Calculated properties

| formula | symmetry | theory | CBM effective mass [mₑ] |
|---|---|---|---|
| SiCN₂ | Pmn2₁, no. 31 | AM05 | 0.62 |
| BaAgAuSe2 | Cmme | r2SCAN | 0.33 |